Calculated properties

## MoZrTi2Se6S2 (C2)
r2SCAN+rVV10 results
formation enthalpy: -1.2 eV per atom

## Ca2CuO2Cl2 (calcium copper oxychloride) (I4/mmm), (100) surface, film thickness 5.7 Å
DFT (r2SCAN) results
work function φ: 4.8 eV

## Zr6IrCu5 (Cmmm), (010) surface, 13.6 Å film
hybrid DFT (HSE06) results
remark: doubtful: it includes the strain energy of another functional's geometry
surface energy σ: 1.7 J m⁻²

## Sn3Y10As3 (P-62m)
DFT-PBEsol results
DOS within ~0.4 eV of EF: 0.734 states/eV per atom

## CoPt5Ni4 (P4/mmm), (110) surface, 7.6 Å film
DFT (r2SCAN) results
remark: doubtful
surface energy σ: 2.2 J m⁻²

## MoNbTaP3 (010) (Cm), film thickness 9.8 Å
HSE03+SOC results
work function φ: 4.3 eV

## Ti2GaN (P63/mmc)
DFT (r2SCAN) results
atomic volume: 13 Å³/atom

## Fe3LaGe2 (P63/mmc), O_i⁰, 36 atoms per supercell
DFT (r2SCAN) results
remark: doubtful
total spin moment per cell: 42.86 Bohr magnetons

## GaNiV (110) (I4mm), film thickness 3.8 Å
hybrid DFT (HSE06) results
remark: doubtful: it includes the strain energy of another functional's geometry
surface energy σ: 1.8 J m⁻²

## SnAg2SiTe4 (Fmm2), Ag_i⁰, relative to the pure elements, supercell of 32 atoms
DFT-PBEsol results
E_f: 0.6 eV

## Mg3Pt2PdGa3 (P-62m), (10-10) surface, 18.1 Å film
optPBE-vdW results
work function φ: 4.1 eV

## RhNbZr2 (P4/mmm)
PET-OMAD-S (machine-learned potential) results
formation enthalpy: -0.4 eV per atom